Calculated properties

We ran PET-OMat-S (machine-learned potential) on In2Cu3 (R-3m) and found that its formation energy from the elements is 0.23 eV atom⁻¹. We ran SCAN on InGa3BSb5 (R3m) (remark: doubtful: it includes the strain energy of another functional's geometry) and found that its formation energy from the elements is 0.07 eV atom⁻¹. When Cu$_{2}$Ni$_{3}$Sn$_{2}$ (Cm, monoclinic) (shear strain of +1.5% between the [100] and [010] directions) is calculated with r2SCAN, the DOS within ~0.2 eV of E$_{F}$ is 0.613 states/eV per atom, the energy relative to the unstrained structure is 0.248 meV per atom and the σ$_{shear}$ is 0.360 GPa. When Ce$_{2}$CuO$_{4}$ (I4/mmm, tetragonal) is calculated with r2SCAN, the formation energy from the elements is -3.01 eV atom⁻¹. We ran PBEsol on Mg$_{3}$SnSi$_{2}$O$_{8}$ (C2/m, monoclinic) (-2% isotropic strain within the (100) plane) and found that its volume per atom is 11.9 Å3/atom. When TaCoCu$_{4}$ (F$\bar{4}$3m, cubic) is calculated with PBEsol+DMFT, the highest long-lived on-site d-electron moment in the paramagnetic (PM) phase is 0.275 μ_B, the largest unscreened (instantaneous) d-shell local moment is 1.486 μ_B and the quasi-particle mass in units of the bare band mass is 1.262. We ran HSE06 on In2GaAs3 (C2/m) (+1% biaxial strain in the (001) plane) and found that its calculated energy band gap is 0.00 eV. We ran PET-OMat-S (machine-learned potential) on Y$_{3}$Hg$_{4}$Al$_{2}$ (C2/m, monoclinic) and found that its volume per atom is 23.3 Å3/atom. When BaAgIn$_{6}$ (P4/mmm, tetragonal) is calculated with PBEsol, the volume per atom is 26.9 Å3/atom. When Ni2GeSi (P4/nmm) (+3% biaxial strain in the (001) plane) is calculated with PET-OMat-S (machine-learned potential), the energy relative to the unstrained structure is 15.09 meV per atom and the direction-averaged in-plane stress σ$_{ip}$ (positive for tension) is 6.236 GPa. We ran HISS on Mg$_{3}$Y$_{2}$Lu$_{2}$Co$_{2}$ (C2/m, monoclinic) (C2/m site ordering, fraction of unlike pairs = 75%) and found that its calculated energy band gap is 0.00 eV. We ran HSE06 on IrPd$_{7}$ (Fm$\bar{3}$m, cubic) and found that its formation energy from the elements is 0.04 eV atom⁻¹. We ran RPA@r²SCAN on TiS$_{2}$ (P4$_{2}$/mnm, tetragonal) and found that its formation energy from the elements is -1.37 eV atom⁻¹. As measured, TiS2 (hexagonal, P-3m1) has a formation enthalpy of -407.1 kJ/mol (298 K). When C$_{12}$H$_{10}$Cl$_{2}$HgN$_{2}$O$_{4}$ (P$\bar{1}$, triclinic) (-3% isotropic strain within the (001) plane) is calculated with LDA, the electron band mass is 4.38 m₀. We ran AM05 on Fe2NiZnC (P4/mmm) and found that its DOS within ~0.2 eV of E$_{F}$ is 0.819 states/eV per atom, its near-E$_{F}$ spin polarization is -30.47 % and its largest atomic spin magnetic moment is 1.259 μ_B. We ran PBEsol on Ba$_{2}$BiI (R$\bar{3}$m, rhombohedral) (remark: without LO-TO splitting) and found that its top zone-centre optical mode is 102 cm⁻¹. We ran r2SCAN on Cd$_{3}$Pb$_{2}$Se$_{4}$Te (R3m, rhombohedral) and found that its formation energy from the elements is -0.58 eV atom⁻¹. When Cu$_{3}$ClI$_{2}$ (Imm2, orthorhombic) is calculated with PBEsol+D3(BJ) (remark: without LO-TO splitting), the top zone-centre optical mode is 260 cm⁻¹. We ran BEEF-vdW on SnMoS$_{2}$Te$_{2}$ (P$\bar{6}$m2, hexagonal) and found that its volume per atom is 25.6 Å3/atom. We ran EAM (force field) on FeCo3Ag (Cmcm) (remark: without LO-TO splitting) and found that its top zone-centre optical mode is 264 cm⁻¹. When Ca$_{6}$Pt$_{2}$Au (P$\bar{3}$1m, trigonal) (same cell size and shape as Sr$_{6}$Pt$_{2}$Au) is calculated with PBEsol+SOC, the DOS within ~0.2 eV of E$_{F}$ is 0.609 states/eV per atom. We ran PET-OMat-S (machine-learned potential) on LuTaSe$_{4}$ (P2/c, monoclinic) and found that its volume per atom is 24.8 Å3/atom. We ran r2SCAN on Mo$_{3}$Co$_{4}$Sn$_{2}$ (P$\bar{3}$m1, trigonal) (shear strain of +3.38% between the [1$\bar{1}$00] and [0001] directions) and found that its DOS within ~0.2 eV of E$_{F}$ is 0.569 states/eV per atom, its near-E$_{F}$ spin polarization is 26.55 %, its largest atomic spin magnetic moment is 1.672 μ_B, its energy relative to the unstrained structure is 3.670 meV per atom and its σ$_{shear}$ is 2.435 GPa. We ran WC on AsSeF (P6$_{3}$mc, hexagonal) and found that its c$_{13}$ is 17.95 GPa, its c$_{33}$ is 26.44 GPa, its c$_{44}$ is 8.00 GPa and its Poisson's ratio from the Hill-averaged bulk and shear moduli is 0.278.